Calculated properties

[AM05] ZrNb (space group Pmm2): density of states within about 0.2 eV of the Fermi energy = 1.660 states/eV per atom
[rSCAN] Rb2NbI6 (space group Fm-3m): density of states within about 0.2 eV of the Fermi energy = 1.060 states/eV per atom
[r2SCAN] AgSe (space group I4/m): density of states within about 0.2 eV of the Fermi energy = 0.334 states/eV per atom
[BEEF-vdW] Zr5Se4 (space group I4/m): density of states within about 0.2 eV of the Fermi energy = 0.677 states/eV per atom
[LDA] Hf3ZrCN2 (space group R3m), +3% strain applied along the [11-20] axis: density of states within about 0.2 eV of the Fermi energy = 0.438 states/eV per atom
[LDA] CoGaGe (space group P4/nmm), under biaxial strain of +2.4% in the (001) plane: density of states within about 0.2 eV of the Fermi energy = 0.664 states/eV per atom, energy relative to the unstrained structure = 12.49 meV/atom, half-trace of the in-plane stress tensor (compression negative) = 5.590 GPa
[HSE06+D3(BJ)] ZrTaSnS6 (space group Cm), biaxially strained by +1% in the (001) plane, cell otherwise fixed: density of states within about 0.2 eV of the Fermi energy = 0.171 states/eV per atom
[rVV10] Ta3PdAu2 (space group P4/mmm), at the lattice parameters of Ta3PdPt2: density of states within about 0.2 eV of the Fermi energy = 0.644 states/eV per atom